Relaxed structures from a DFT study of Co on In's site in InAl3P4 (P-43m)

They can include metastable forms and reference structures, such as a clean host or a free molecule. Learned potentials proposed many of the starting structures, and made any amorphous part.

A periodic cell (Al18CoIn5P24, atomic moments summing to 1.8 μB), relaxed in r2SCAN:
48
Lattice="-5.5794 -5.5794 5.5794 -5.5794 5.5794 5.5794 -5.5794 0 -11.1589" pbc="T T T"
P -7.087 1.492 -7.013
Al -8.415 -2.866 -5.605
In -5.62 -0.002 -5.58
Al -8.411 2.881 -5.573
P -9.809 -4.312 -4.226
P -12.613 -1.468 -4.122
P -7.082 -1.498 -4.145
P -9.708 1.483 -4.138
Al -11.176 -2.867 -2.836
Al -8.38 -0.003 -2.808
Al -2.781 -0.006 -2.782
Al -11.143 2.881 -2.843
P -7.038 -4.136 -1.46
P -9.707 -1.501 -1.504
P -4.147 -1.445 -1.469
P -7.03 1.437 -1.457
P -12.589 1.496 -1.514
P -15.376 -1.25 -1.359
P -9.698 4.139 -1.44
Al -8.371 -2.799 -0.002
In -11.149 -0.001 -0.049
In -5.58 -0.005 0.041
Al -8.363 2.781 -0.003
P -1.359 -1.243 1.351
P -7.035 4.143 1.437
P -9.703 -4.14 1.456
P -7.026 -1.503 1.496
P -12.59 -1.44 1.46
P -9.7 1.441 1.452
P -4.148 1.496 1.506
Al -5.56 -2.868 2.832
Al -11.143 -2.795 2.791
Al -13.954 -0.007 2.779
Al -8.354 -0.005 2.8
Al -2.794 0.022 2.789
Al -11.174 2.781 2.78
Al -5.59 2.88 2.836
P -9.653 -1.497 4.138
P -4.12 -1.469 4.116
P -7.029 1.483 4.129
P -6.934 -4.313 4.23
Co -5.575 -5.572 5.576
Al -8.322 -2.864 5.598
In -11.116 -0.001 5.568
In -5.579 0 5.575
Al -8.324 2.881 5.563
P -9.651 1.492 7.008
Al -8.362 0.018 8.362

A periodic cell (Al18CoIn5P24, atomic moments summing to 3.1 μB), relaxed in r2SCAN with forces of up to 0.18 eV/Å left:
48
Lattice="-5.5794 -5.5794 5.5794 -5.5794 5.5794 5.5794 -5.5794 0 -11.1589" pbc="T T T"
Al -8.344 0.025 -8.383
P -7.052 1.488 -7.018
Al -8.411 -2.825 -5.596
In -5.598 -0.003 -5.572
Al -8.412 2.835 -5.574
P -9.817 -4.261 -4.238
P -7.061 -1.487 -4.131
P -9.701 1.452 -4.123
Al -11.173 -2.827 -2.837
Al -8.368 -0.011 -2.792
Al -2.766 -0.002 -2.764
Al -11.152 2.836 -2.84
Al -5.578 2.784 -2.794
P -7.04 -4.135 -1.471
P -9.702 -1.494 -1.488
P -7.035 1.447 -1.45
P -12.609 1.491 -1.489
P -9.708 4.134 -1.46
P -4.129 -1.449 -1.45
Al -8.367 -2.803 -0.003
In -11.155 0 -0.044
In -5.579 -0.001 0.033
Al -8.368 2.794 -0.002
P -1.348 -1.298 1.345
P -12.605 -1.445 1.442
P -9.702 1.446 1.445
P -9.695 -4.134 1.465
P -7.031 -1.491 1.48
P -4.13 1.489 1.485
P -7.026 4.138 1.451
Al -5.564 -2.827 2.831
Al -13.969 -0.002 2.757
Al -8.367 -0.011 2.786
Al -11.159 2.785 2.786
Al -5.585 2.836 2.832
P -9.673 -1.49 4.122
P -4.108 -1.444 4.107
P -7.035 1.452 4.119
P -6.921 -4.262 4.235
Co -5.578 -5.578 5.577
Al -8.325 -2.825 5.591
In -11.133 -0.003 5.562
In -5.577 -0.001 5.575
Al -8.322 2.835 5.57
P -7.048 -1.441 7.045
P -9.684 1.489 7.015
Al -8.391 0.025 8.377
P -9.809 -1.299 9.809

A periodic cell (Al18CoIn5P24, charge +2), relaxed in r2SCAN with forces of up to 0.15 eV/Å left:
48
Lattice="-5.5794 -5.5794 5.5794 -5.5794 5.5794 5.5794 -5.5794 0 -11.1589" pbc="T T T"
P -7.073 1.487 -7.002
Al -8.396 -2.811 -5.655
In -5.606 -0.016 -5.556
Al -8.412 2.828 -5.522
P -9.903 -4.315 -4.326
P -7.087 -1.511 -4.145
P -9.707 1.438 -4.125
Al -11.228 -2.82 -2.816
Al -2.784 -0.059 -2.77
Al -8.375 -0.036 -2.793
Al -11.108 2.83 -2.841
Al -5.58 2.757 -2.779
P -7.069 -4.156 -1.506
P -9.706 -1.527 -1.501
P -4.167 -1.458 -1.462
P -7.052 1.428 -1.455
P -12.607 1.494 -1.516
P -9.718 4.132 -1.455
In -11.152 -0.016 -0.066
Al -8.377 -2.842 -0.01
In -5.607 -0.013 0.041
Co -0.017 0.006 -0.002
Al -8.38 2.772 -0.009
P -1.301 -1.26 1.264
P -12.591 -1.456 1.442
P -9.708 1.425 1.435
P -7.038 4.136 1.433
P -9.687 -4.153 1.486
P -7.049 -1.525 1.481
P -4.159 1.494 1.502
Al -13.973 -0.059 2.749
Al -5.533 -2.822 2.794
Al -8.38 -0.036 2.773
Al -2.776 0.064 2.775
Al -11.179 2.757 2.759
Al -5.655 2.833 2.824
P -9.664 -1.516 4.122
P -4.109 -1.446 4.08
P -7.051 1.437 4.113
P -6.86 -4.315 4.312
In -11.143 -0.019 5.531
Al -8.347 2.827 5.506
Al -8.361 -2.813 5.643
In -5.585 0.002 5.569
P -9.687 1.485 6.989
P -7.069 -1.436 7.059
Al -8.404 0.063 8.367
P -9.894 -1.253 9.889

A periodic cell (Al18CoIn5P24, charge +2, atomic moments summing to 1.5 μB), relaxed in r2SCAN with forces of up to 0.28 eV/Å left:
48
Lattice="-5.5794 -5.5794 5.5794 -5.5794 5.5794 5.5794 -5.5794 0 -11.1589" pbc="T T T"
P -7.064 1.491 -7.024
Al -8.387 -2.828 -5.644
In -5.594 -0.01 -5.565
Al -8.372 2.842 -5.553
P -9.858 -4.317 -4.351
P -7.074 -1.498 -4.15
P -9.692 1.472 -4.141
Al -11.198 -2.86 -2.866
Al -11.109 2.878 -2.87
Al -13.93 0.034 -2.792
Al -8.372 -0.024 -2.805
Al -5.563 2.777 -2.779
Al -2.775 -0.028 -2.732
P -7.058 -4.145 -1.497
P -9.697 -1.533 -1.519
P -7.045 1.446 -1.45
P -12.57 1.524 -1.534
P -9.697 4.158 -1.467
P -4.166 -1.443 -1.446
P -15.361 -1.216 -1.296
In -11.122 -0.009 -0.071
Al -8.369 -2.829 -0.001
Al -8.366 2.799 0
In -5.611 -0.011 0.058
P -1.368 -1.202 1.293
P -12.566 -1.438 1.437
P -9.691 1.446 1.447
P -9.682 -4.145 1.492
P -7.038 -1.529 1.51
P -4.17 1.522 1.526
P -7.033 4.165 1.459
Al -13.96 -0.03 2.725
Al -8.363 -0.023 2.798
Al -2.805 0.038 2.787
Al -11.178 2.776 2.773
Al -5.542 -2.86 2.859
Al -5.625 2.878 2.862
P -9.662 -1.496 4.14
P -4.112 -1.447 4.106
P -7.042 1.471 4.137
P -6.895 -4.308 4.353
Al -8.357 2.845 5.547
Al -8.354 -2.822 5.64
In -11.134 -0.004 5.555
In -5.574 0.001 5.575
Co -5.579 5.529 5.568
P -7.042 -1.44 7.043
P -9.668 1.494 7.023

A periodic cell (Al18CoIn5P24, charge -2, atomic moments summing to 1.8 μB), relaxed in r2SCAN:
48
Lattice="-5.5794 -5.5794 5.5794 -5.5794 5.5794 5.5794 -5.5794 0 -11.1589" pbc="T T T"
P -9.695 -1.458 -7.041
P -7.052 1.472 -7.047
Al -8.444 -2.859 -5.553
In -5.593 0.008 -5.595
Al -8.417 2.843 -5.632
P -9.854 -4.263 -4.275
P -7.056 -1.463 -4.14
P -9.704 1.476 -4.129
Al -11.132 -2.858 -2.868
Al -5.591 -2.774 -2.785
Al -8.374 0.011 -2.8
Al -11.208 2.848 -2.845
Al -2.718 0.059 -2.719
P -7.053 -4.127 -1.465
P -9.712 -1.466 -1.481
P -4.104 -1.456 -1.463
P -12.62 1.476 -1.474
P -7.024 1.461 -1.451
P -9.704 4.132 -1.476
Al -8.369 -2.772 0.001
In -11.178 0 -0.027
In -5.55 -0.001 0.018
Al -8.366 2.816 -0.004
P -1.367 -1.324 1.364
P -9.709 1.465 1.446
P -9.69 -4.129 1.462
P -12.63 -1.453 1.453
P -7.02 -1.463 1.474
P -4.112 1.477 1.471
P -7.034 4.134 1.472
Al -14.018 0.055 2.714
Al -11.147 -2.771 2.78
Al -8.364 0.009 2.793
Al -2.754 -0.031 2.752
Al -5.531 2.845 2.838
Al -5.602 -2.857 2.861
P -9.679 -1.465 4.136
P -7.038 1.477 4.122
P -6.879 -4.261 4.27
Al -8.29 -2.859 5.547
In -11.146 0.007 5.585
In -5.581 -0.01 5.574
Al -8.32 2.846 5.629
Co -5.572 5.484 5.571
P -7.042 -1.459 7.038
P -9.687 1.469 7.038
Al -8.401 -0.026 8.4
P -9.782 -1.332 9.782

A periodic cell (Al18CoIn5P24, charge -4), relaxed in r2SCAN with forces of up to 0.19 eV/Å left:
48
Lattice="-5.5794 -5.5794 5.5794 -5.5794 5.5794 5.5794 -5.5794 0 -11.1589" pbc="T T T"
Al -8.258 -0.068 -8.472
P -9.666 -1.464 -7.07
P -7.048 1.477 -7.062
Al -8.458 2.873 -5.678
In -5.587 0.029 -5.602
Al -8.476 -2.882 -5.539
P -9.898 -4.313 -4.322
P -12.395 4.332 -4.33
P -7.05 -1.452 -4.142
P -9.706 1.482 -4.139
Al -11.113 -2.879 -2.905
Al -11.243 2.873 -2.884
Al -5.575 -2.748 -2.78
Al -8.375 0.026 -2.812
Al -2.672 0.074 -2.701
P -7.046 -4.109 -1.474
P -9.707 -1.457 -1.486
P -4.084 -1.441 -1.453
P -12.642 1.473 -1.483
P -7.021 1.475 -1.457
P -9.706 4.135 -1.482
Al -8.36 -2.751 -0.004
In -11.186 0.012 -0.042
In -5.537 0.015 0.02
Al -8.363 2.832 -0.007
P -12.636 -1.439 1.435
P -9.708 1.474 1.442
P -9.679 -4.11 1.462
P -7.009 -1.452 1.472
P -4.082 1.471 1.464
P -7.013 4.138 1.462
Al -14.047 0.075 2.682
Al -11.15 -2.75 2.765
Al -8.347 0.027 2.794
Al -5.606 -2.882 2.886
Al -5.481 2.868 2.864
P -9.672 -1.455 4.122
P -7.017 1.482 4.124
P -6.823 -4.312 4.304
Al -8.245 -2.879 5.522
Co -5.568 -5.566 5.565
In -11.132 0.029 5.582
In -5.567 -0.034 5.567
Al -8.261 2.877 5.662
P -7.048 -1.458 7.047
P -9.67 1.477 7.044
Al -8.46 -0.069 8.452
P -9.899 -1.254 9.885

A periodic cell (Al18CoIn5P24, charge -3, atomic moments summing to 1.6 μB), relaxed in r2SCAN:
48
Lattice="-5.5794 -5.5794 5.5794 -5.5794 5.5794 5.5794 -5.5794 0 -11.1589" pbc="T T T"
P -7.053 1.472 -7.051
Al -8.435 2.854 -5.651
Al -8.429 -2.844 -5.567
In -11.148 -0.007 -5.586
In -5.583 0.015 -5.591
Co -11.096 -5.535 -5.529
P -9.788 -4.206 -4.214
P -7.048 -1.453 -4.139
P -9.699 1.482 -4.131
Al -11.14 -2.846 -2.854
Al -11.221 2.853 -2.867
Al -5.58 -2.751 -2.779
Al -8.37 0.011 -2.8
Al -2.717 0.052 -2.731
P -7.032 -4.125 -1.461
P -9.705 -1.456 -1.474
P -4.098 -1.447 -1.453
P -12.629 1.475 -1.483
P -7.026 1.468 -1.455
P -9.71 4.133 -1.48
Al -8.354 -2.757 0
In -11.173 0.006 -0.027
In -5.556 0.001 0.018
Al -8.37 2.826 -0.004
P -1.318 -1.305 1.297
P -12.631 -1.444 1.445
P -9.712 1.47 1.448
P -9.682 -4.116 1.455
P -7.014 -1.463 1.483
P -4.108 1.469 1.474
P -7.029 4.131 1.463
Al -13.996 0.044 2.735
Al -2.719 -0.036 2.716
Al -11.148 -2.759 2.773
Al -8.362 0.01 2.791
Al -5.524 2.844 2.847
Al -5.596 -2.882 2.863
P -9.675 -1.468 4.128
P -4.109 -1.464 4.099
P -7.031 1.471 4.123
P -6.889 -4.281 4.263
Al -8.285 -2.876 5.549
In -11.133 0.003 5.587
Al -8.3 2.841 5.635
P -7.042 -1.46 7.037
P -9.671 1.463 7.045
Al -8.429 -0.041 8.43
P -9.852 -1.309 9.828

A periodic cell (Al18CoIn5P24, charge -1, atomic moments summing to 2.5 μB), relaxed in r2SCAN with forces of up to 0.23 eV/Å left:
48
Lattice="-5.5794 -5.5794 5.5794 -5.5794 5.5794 5.5794 -5.5794 0 -11.1589" pbc="T T T"
Al -8.324 -0.009 -8.407
P -7.047 1.473 -7.029
Al -8.418 -2.834 -5.579
In -5.589 0 -5.579
Al -8.413 2.837 -5.602
P -9.827 -4.241 -4.252
P -7.055 -1.474 -4.134
P -9.701 1.462 -4.125
Al -11.153 -2.836 -2.841
Al -5.581 -2.786 -2.792
Al -8.369 -0.002 -2.796
Al -11.18 2.839 -2.843
Al -2.741 0.021 -2.744
P -7.045 -4.133 -1.475
P -9.703 -1.479 -1.48
P -4.119 -1.451 -1.456
P -12.617 1.478 -1.484
P -9.705 4.13 -1.467
P -7.033 1.452 -1.448
P -15.399 -1.326 -1.336
Al -8.366 -2.795 -0.004
In -11.168 -0.001 -0.037
In -5.568 -0.001 0.026
Al -8.369 2.804 -0.001
P -1.337 -1.324 1.33
P -12.616 -1.449 1.449
P -9.706 1.449 1.444
P -9.689 -4.131 1.469
P -7.031 -1.477 1.473
P -4.122 1.476 1.478
P -7.028 4.133 1.458
Al -13.995 0.021 2.737
Al -11.156 -2.786 2.785
Al -5.584 -2.837 2.835
Al -8.365 -0.002 2.79
Al -5.557 2.839 2.837
P -9.679 -1.478 4.125
P -4.108 -1.452 4.104
P -7.033 1.461 4.122
P -6.912 -4.241 4.247
Co -5.579 -5.575 5.576
Al -8.318 -2.833 5.575
In -11.141 0 5.57
In -5.575 -0.004 5.575
Al -8.322 2.836 5.597
P -7.045 -1.447 7.046
P -9.688 1.473 7.025
Al -8.412 -0.009 8.401

A periodic cell (Al18CoIn5P24, charge +1, atomic moments summing to 1 μB), relaxed in r2SCAN with forces of up to 0.27 eV/Å left:
48
Lattice="-5.5794 -5.5794 5.5794 -5.5794 5.5794 5.5794 -5.5794 0 -11.1589" pbc="T T T"
Al -8.375 0.048 -8.362
P -7.055 1.483 -7.009
Al -8.388 -2.829 -5.642
In -5.591 -0.008 -5.557
Al -8.378 2.853 -5.557
P -9.868 -4.315 -4.341
P -7.082 -1.496 -4.144
P -12.619 -1.443 -4.117
P -9.697 1.478 -4.14
Al -11.121 2.879 -2.86
Al -11.198 -2.851 -2.849
Al -8.377 -0.01 -2.802
Al -5.565 2.776 -2.772
Al -2.773 -0.038 -2.738
P -7.063 -4.142 -1.501
P -9.699 -1.522 -1.511
P -4.169 -1.452 -1.451
P -12.582 1.507 -1.53
P -9.697 4.147 -1.458
P -7.041 1.438 -1.447
P -15.366 -1.227 -1.309
In -11.136 0.002 -0.071
Al -8.368 -2.82 -0.003
Al -8.366 2.791 -0.001
In -5.596 0 0.058
P -1.368 -1.217 1.307
P -12.565 -1.446 1.441
P -9.694 1.437 1.442
P -9.676 -4.142 1.494
P -7.034 -1.52 1.504
P -4.158 1.506 1.522
P -7.033 4.154 1.452
Al -13.963 -0.039 2.73
Al -5.542 -2.852 2.844
Al -8.358 -0.01 2.796
Al -11.173 2.774 2.764
Al -5.613 2.878 2.851
P -9.655 -1.496 4.136
P -4.115 -1.448 4.108
P -7.036 1.478 4.135
P -6.882 -4.313 4.344
In -11.139 -0.004 5.546
Al -8.352 2.855 5.55
Al -8.35 -2.826 5.637
In -5.575 0.013 5.575
Co -5.578 5.529 5.572
P -9.678 1.485 7.009
Al -8.36 0.043 8.356

A periodic cell (Al18CoIn5P24, charge +1, atomic moments summing to 2.4 μB), relaxed in r2SCAN:
48
Lattice="-5.5794 -5.5794 5.5794 -5.5794 5.5794 5.5794 -5.5794 0 -11.1589" pbc="T T T"
Al -8.378 0.048 -8.356
P -7.071 1.493 -7.004
Al -8.396 -2.844 -5.619
In -5.607 -0.003 -5.567
Al -8.396 2.861 -5.547
P -9.824 -4.298 -4.238
P -12.618 -1.465 -4.114
P -7.079 -1.498 -4.146
P -9.705 1.47 -4.135
Al -11.184 -2.844 -2.815
Al -8.376 -0.012 -2.802
Al -2.795 -0.025 -2.791
Al -5.57 2.781 -2.779
Al -11.12 2.862 -2.836
P -7.038 -4.13 -1.474
P -9.702 -1.501 -1.492
P -4.152 -1.446 -1.463
P -7.042 1.44 -1.456
P -12.589 1.496 -1.511
P -9.702 4.141 -1.445
P -15.391 -1.269 -1.342
Al -8.368 -2.809 -0.002
In -11.137 0.003 -0.043
In -5.593 0.001 0.034
Al -8.366 2.789 -0.003
P -1.347 -1.26 1.338
P -7.031 4.145 1.439
P -9.7 -4.133 1.468
P -7.029 -1.502 1.487
P -12.582 -1.441 1.453
P -9.69 1.443 1.452
P -4.15 1.496 1.502
Al -5.554 -2.848 2.812
Al -13.941 -0.026 2.784
Al -8.359 -0.013 2.795
Al -11.168 2.78 2.77
Al -5.61 2.862 2.824
P -9.66 -1.497 4.137
P -4.117 -1.469 4.107
P -7.03 1.472 4.126
P -6.924 -4.3 4.247
Al -8.335 2.861 5.537
Co -5.575 -5.575 5.575
Al -8.343 -2.841 5.612
In -11.127 0 5.555
In -5.578 0.003 5.574
P -9.664 1.493 7.003
Al -8.357 0.041 8.349

A periodic cell (Al18CoIn5P24, charge +1, atomic moments summing to 3.7 μB), relaxed in r2SCAN with forces of up to 0.23 eV/Å left:
48
Lattice="-5.5794 -5.5794 5.5794 -5.5794 5.5794 5.5794 -5.5794 0 -11.1589" pbc="T T T"
Al -8.346 0.034 -8.386
P -9.679 -1.447 -7.057
P -7.05 1.479 -7.013
Al -8.386 -2.813 -5.608
In -5.592 -0.005 -5.558
Al -8.395 2.822 -5.558
P -9.83 -4.238 -4.255
P -7.06 -1.483 -4.126
P -9.701 1.45 -4.126
Al -11.187 -2.816 -2.819
Al -8.366 -0.013 -2.786
Al -2.77 -0.01 -2.76
Al -11.128 2.821 -2.821
Al -5.578 2.783 -2.79
P -7.048 -4.131 -1.482
P -9.698 -1.496 -1.488
P -12.601 1.484 -1.489
P -7.036 1.451 -1.45
P -9.705 4.147 -1.457
P -4.135 -1.445 -1.446
Al -8.368 -2.808 -0.003
In -11.139 -0.003 -0.041
In -5.594 -0.004 0.03
Al -8.367 2.793 -0.002
P -1.325 -1.313 1.325
P -12.598 -1.441 1.439
P -9.699 1.451 1.445
P -7.029 4.152 1.448
P -9.687 -4.13 1.477
P -7.037 -1.494 1.48
P -4.14 1.483 1.484
Al -5.55 -2.816 2.812
Al -13.965 -0.009 2.752
Al -8.37 -0.012 2.78
Al -11.161 2.783 2.782
Al -5.608 2.823 2.813
P -9.673 -1.487 4.118
P -7.034 1.45 4.121
P -6.908 -4.239 4.254
In -11.138 -0.005 5.547
Co -5.579 -5.578 5.577
Al -8.349 -2.813 5.605
In -5.575 -0.001 5.573
Al -8.341 2.819 5.553
P -7.053 -1.44 7.049
P -9.687 1.477 7.011
Al -8.388 0.033 8.379
P -9.836 -1.312 9.83

A periodic cell (Al36CoIn11P48, atomic moments summing to 1.8 μB), relaxed in r2SCAN:
96
Lattice="5.5794 11.1589 5.5794 5.5794 5.5794 -11.1589 -5.5794 11.1589 -5.5794" pbc="T T T"
P 1.338 18.009 -15.375
Al 0.014 14.025 -13.988
Al 2.778 16.73 -13.959
P 1.465 15.29 -12.595
In 0.002 11.181 -11.171
In 5.578 11.157 -11.158
Al 2.796 13.948 -11.15
In 0.004 16.755 -11.153
Al 2.792 19.537 -11.163
P 4.13 9.69 -9.71
P 1.464 12.617 -9.692
P -1.448 15.285 -9.705
P 4.123 15.295 -9.701
P 1.465 18.21 -9.696
P 4.127 20.882 -9.71
Al 2.804 5.603 -8.388
Al 5.573 8.308 -8.411
Al -0.012 8.385 -8.366
Al 2.795 11.145 -8.368
Al -2.813 11.168 -8.353
Al 0.006 13.957 -8.362
Al 5.579 13.957 -8.372
Al 2.787 16.745 -8.361
Al 5.583 19.544 -8.37
Al 2.796 22.34 -8.377
P 7.03 9.678 -7.065
P 4.132 23.821 -7.072
P 4.114 7.046 -7.025
P 1.452 9.707 -7.027
P -1.455 12.619 -7.043
P 4.12 12.626 -7.042
P 1.449 15.3 -7.016
P 7.026 15.304 -7.042
P 4.112 18.219 -7.041
P 7.054 20.848 -7.022
P 1.454 20.885 -7.037
P 9.805 18.035 -6.919
Al 2.792 2.805 -5.588
In -0.008 5.599 -5.576
Al -2.826 8.443 -5.574
Al 2.794 8.382 -5.569
In 0.004 11.175 -5.574
In 5.607 11.18 -5.6
Al -2.845 13.874 -5.583
Al 2.791 13.959 -5.574
Al 8.423 14.041 -5.592
In -0.023 16.752 -5.553
In 5.574 16.762 -5.584
Al 2.779 19.545 -5.575
Al 8.406 19.475 -5.582
P 9.826 15.477 -4.22
P 1.467 7.038 -4.112
P -1.44 9.71 -4.116
P 4.145 9.726 -4.129
P 1.461 12.63 -4.113
P 7.078 12.668 -4.142
P -1.494 15.249 -4.13
P 4.121 15.304 -4.125
P 1.439 18.236 -4.09
P 7.024 18.211 -4.116
P 4.109 20.883 -4.121
Al 2.79 5.564 -2.781
Al 0.006 8.37 -2.784
Al 5.583 8.38 -2.787
Al 2.797 11.167 -2.791
Al -0.005 13.958 -2.786
Al 5.585 13.968 -2.8
Al 2.783 16.759 -2.784
Al -0.003 19.612 -2.745
P -1.46 7.038 -1.459
P 4.116 7.045 -1.457
P 1.458 9.715 -1.456
P -1.47 12.624 -1.469
P 4.12 12.641 -1.467
P 1.449 15.303 -1.451
P 7.043 15.303 -1.471
P -1.459 18.224 -1.463
P 1.447 4.107 -1.447
P 4.092 18.234 -1.446
P 1.354 21.036 -1.337
Co 0 0.007 -0.009
Al 2.786 8.377 0.001
In 0 11.173 0
In 5.573 11.181 -0.003
Al 2.788 13.964 0.004
In 0 16.775 0.001
P 4.118 9.721 1.447
P 7.043 12.626 1.449
P 1.459 7.039 1.46
P 1.466 12.628 1.466
P 4.14 15.263 1.478
P 1.463 18.219 1.46
Al 2.789 5.579 2.79
Al 2.808 11.173 2.806
Al 5.576 13.888 2.833
Al 2.789 16.735 2.789

A periodic cell (Al36CoIn11P48, charge +2), relaxed in r2SCAN:
96
Lattice="5.5794 11.1589 5.5794 5.5794 5.5794 -11.1589 -5.5794 11.1589 -5.5794" pbc="T T T"
Co 0.007 16.733 -16.725
Al 0.047 13.997 -13.984
Al 2.76 16.714 -13.976
P 1.448 15.304 -12.604
P 4.113 23.767 -12.62
In 0.002 11.186 -11.155
In 5.58 11.201 -11.155
Al 2.798 13.972 -11.151
In 5.583 16.756 -11.153
Al 2.786 19.524 -11.164
In 5.577 22.32 -11.159
Al 2.821 8.356 -11.096
In 0.004 16.767 -11.145
P 4.127 9.739 -9.7
P 1.457 12.642 -9.698
P 7.043 12.642 -9.692
P -1.455 15.305 -9.705
P 4.12 15.312 -9.694
P 1.46 18.212 -9.69
P 7.071 18.2 -9.661
P 4.132 20.858 -9.709
P 7.04 23.764 -9.695
Al 2.81 5.649 -8.395
Al 5.529 8.354 -8.4
Al 2.782 11.187 -8.358
Al 0.006 13.986 -8.367
Al 5.571 13.968 -8.373
Al 2.784 16.758 -8.35
Al 5.587 19.532 -8.355
Al 2.805 22.331 -8.388
Al -0.026 8.407 -8.345
Al -2.819 11.229 -8.348
Al 8.403 16.711 -8.332
P 7.029 9.668 -7.074
P 4.139 23.816 -7.078
P 4.118 7.054 -7.022
P 1.453 9.725 -7.032
P -1.447 12.634 -7.038
P 4.121 12.642 -7.032
P 1.448 15.311 -7.009
P 7.024 15.308 -7.028
P 4.109 18.227 -7.022
P 7.07 20.835 -7.008
P 1.462 20.895 -7.038
P 9.906 18.018 -6.829
Al 2.812 2.825 -5.602
In 0.003 5.605 -5.577
Al 2.79 8.406 -5.57
In 0.012 11.188 -5.574
In 5.601 11.179 -5.607
Al -2.824 13.935 -5.628
Al 2.791 13.976 -5.566
Al 8.398 13.994 -5.628
In -0.029 16.761 -5.555
In 5.56 16.765 -5.577
Al 2.765 19.554 -5.567
Al -2.829 8.417 -5.529
P -4.314 12.453 -4.313
P 9.866 15.48 -4.295
P 1.459 7.06 -4.12
P -1.448 9.725 -4.13
P 4.147 9.733 -4.129
P 1.467 12.634 -4.118
P 7.079 12.658 -4.145
P -1.495 15.249 -4.131
P 4.118 15.317 -4.112
P 1.432 18.24 -4.075
P 7.01 18.221 -4.111
P 4.082 20.897 -4.097
Al 0.06 2.776 -2.757
Al -2.773 5.575 -2.772
Al 2.8 5.607 -2.795
Al 0.006 8.391 -2.781
Al 5.59 8.394 -2.787
Al 2.803 11.178 -2.793
Al -0.008 13.946 -2.792
Al 5.588 13.973 -2.81
Al 2.767 16.753 -2.768
Al -0.053 19.574 -2.755
P 1.456 4.16 -1.451
P -1.46 7.062 -1.459
P 4.124 7.064 -1.455
P 1.462 9.73 -1.457
P -1.486 12.616 -1.484
P 4.133 12.646 -1.469
P 7.06 15.314 -1.493
P 1.448 15.276 -1.443
P 4.078 18.238 -1.437
P 1.277 21.062 -1.287
Al 2.783 8.388 -0.004
In 5.578 11.185 -0.017
Al 2.8 13.949 0.012
P 4.129 9.729 1.447
P 7.042 12.64 1.432
P 4.149 15.254 1.491
Al 2.773 5.569 2.774

A periodic cell (Al36CoIn11P48, charge -2, atomic moments summing to 1.8 μB), relaxed in r2SCAN:
96
Lattice="5.5794 11.1589 5.5794 5.5794 5.5794 -11.1589 -5.5794 11.1589 -5.5794" pbc="T T T"
P 1.309 18.037 -15.424
P 1.455 15.278 -12.63
P 4.119 23.785 -12.614
Al 2.78 13.95 -11.168
In -0.005 16.732 -11.179
Al 2.794 19.522 -11.167
P 4.13 9.682 -9.705
P 1.456 12.61 -9.698
P 7.04 12.605 -9.694
P -1.454 15.275 -9.702
P 4.128 15.278 -9.704
P 1.456 18.185 -9.705
P 4.127 20.858 -9.704
Al 5.625 8.292 -8.441
Al 2.798 11.136 -8.379
Al -0.012 13.933 -8.357
Al 5.595 13.953 -8.359
Al 2.789 16.729 -8.365
Al 0.006 19.522 -8.364
Al 5.592 19.526 -8.368
Al 2.793 22.319 -8.362
Al 5.544 25.17 -8.439
Al 8.42 16.763 -8.312
P 4.124 7.031 -7.06
P 7.031 9.678 -7.053
P 4.129 23.79 -7.052
P 1.455 9.695 -7.035
P -1.477 12.612 -7.032
P 4.123 12.611 -7.04
P 1.45 15.278 -7.023
P 7.054 15.278 -7.027
P 4.124 18.19 -7.033
P 1.457 20.858 -7.024
P 7.041 20.851 -7.02
P 9.784 18.114 -6.948
Al 2.802 8.353 -5.593
In -0.018 11.151 -5.582
In 5.605 11.159 -5.588
Al 2.793 13.938 -5.572
In -0.008 16.738 -5.553
In 5.602 16.74 -5.575
Al 2.792 19.518 -5.561
Al 8.419 19.476 -5.609
In 5.563 22.316 -5.582
Al 2.784 25.088 -5.575
Al -2.862 13.868 -5.528
Al 8.449 14.016 -5.528
P 9.861 15.422 -4.264
P 1.465 7.03 -4.122
P -1.464 9.697 -4.12
P 4.134 9.7 -4.129
P 1.453 12.604 -4.119
P 7.062 12.625 -4.132
P -1.473 15.255 -4.128
P 4.135 15.274 -4.123
P 1.45 18.204 -4.095
P 7.062 18.19 -4.118
P 4.111 20.862 -4.104
Al -2.863 11.186 -2.864
Al 8.444 16.683 -2.859
Al 2.782 5.557 -2.778
Al -0.004 8.368 -2.795
Al 2.795 11.149 -2.786
Al -0.009 13.943 -2.782
Al 5.6 13.938 -2.785
Al -2.777 16.726 -2.777
Al 2.8 16.735 -2.786
Al 5.585 19.509 -2.8
Al 0.046 19.585 -2.708
Al 2.731 22.261 -2.714
P -1.458 7.031 -1.457
P 4.12 7.033 -1.453
P -1.48 12.6 -1.48
P 4.127 12.611 -1.452
P 1.456 15.279 -1.451
P 7.058 15.28 -1.466
P 4.116 18.203 -1.454
P 1.457 4.102 -1.446
P 1.458 9.697 -1.446
P 1.343 20.971 -1.298
In 0 5.566 0.001
Al 2.801 8.372 0.024
In -0.006 11.175 -0.005
In 5.586 11.161 0.028
Al 2.792 13.946 0.014
In 5.585 16.731 -0.014
In 0.005 16.759 0.005
Al 2.742 19.575 -0.029
P 4.133 9.7 1.48
P 1.47 12.6 1.47
P 7.048 12.61 1.486
P 4.142 15.268 1.464
P 1.467 18.204 1.465
Al 5.551 13.897 2.844
Al 2.785 16.725 2.784
Co 5.541 11.191 5.501
